Calculated properties

crystal, space group, case, method, largest paramagnetic-state d-shell local moment at long times [Bohr magnetons], instantaneous d-shell moment (maximum over sites) [Bohr magnetons]
KTiSe2, C2/c, on the lattice of RbTiSe2, PBEsol+DMFT, 0.723, 1.580
Al5Co4Mn, No. 123, -, PBEsol+DMFT, 1.991, 2.592